RPBE//r²SCAN+rVV10 predicts that the reaction Zr* + F* + Si(CH3)3(OCH3)(g) → Zr(OCH3)* + SiF(CH3)3(g) at a top Zr atom (originally bonded to 6 F; already out on the surface, 6.4 Å from its lattice site) on fluorinated m-ZrO₂(-111) with 18.0 F/nm² (1.33 nm² cell of a rebuilt version of the surface) (remark: not checked against measurements; includes a rearrangement of the surface; the surface has many rebuilt forms, and lower ones may exist; the surface is metastable, as it has a lower form) has a reaction energy of the ligand's uptake of 1.89 eV.